Simulation summary

With r2SCAN meta-GGA, we obtain for Nb13Pd3 [Amm2] a lattice constant a of 6.612 Å, a lattice constant b of 9.267 Å and a lattice constant c of 9.101 Å.
Calculations on the (010) surface of Rh3Zn2Al [Cmmm] (18.9 Å film) with EV93 yield a work function of 4.25 eV.